First-principles data

compound & symmetry & system & method & remark & isotropic component of the ¹⁷⁷Hf hyperfine tensor [MHz] & dipolar ¹⁷⁷Hf hyperfine coupling constant T (A∥ = a_iso + 2T) [MHz] \\
\hline
monoclinic hafnium oxide & - & Al substitutional on Hf next to an Y substitutional on Hf, charge -1, spin 1/2, about C1 symmetry, nucleus: Hf with 7 O at 2.03 to 2.28 Å, 3.71 Å from the atom with the most spin & DFT-HSE06 & this charge is never the stable one; the isotropic part lacks core polarization & -4.49 & 1.00 \\
ordered Hf0.5Zr0.5O2 & Pc & Al substitutional on Zr next to a vacant O site, polar orthorhombic phase, Hf and Zr in alternate (001) planes, charge 0, spin 1/2, on the O site with 2 Hf and 2 Zr at a mean 2.19 Å, about C1 symmetry, nucleus: Hf with 6 O at 2.03 to 2.25 Å, 3.44 Å from the atom with the most spin & DD-PBE0 on HSE06 geometries & hardly checked against measurements for such a metal; the isotropic part lacks core polarization & 13.6 & 6.19 \\